{"formula": "gaseous InMe2(NC4H8)⁻", "case": "doublet, anion of: dimethyl(pyrrolidino)indium", "xc": "ωB97X-D3(BJ)", "zero-point vibrational energy (ZPVE) [eV]": 5.092}